Within HSE06, Cr on Y's site in rhombohedral YOF (R-3m) (with the pure elements as reservoirs) (remark: a hybrid suits this metal reservoir poorly; not checked against measurements) is found to have a formation energy (EF = Eg/2) of 5.61 eV, a favoured charge state with the Fermi energy at the middle of the band gap of 0.00 e, an energy of formation for net charge +3 with the electron chemical potential at the VBM of 0.96 eV, an energy of formation for net charge +2 with the electron chemical potential at the VBM of 1.58 eV, an energy of formation for net charge +1 with the electron chemical potential at the VBM of 2.77 eV and an energy of formation for net charge 0 with the electron chemical potential at the VBM of 5.61 eV.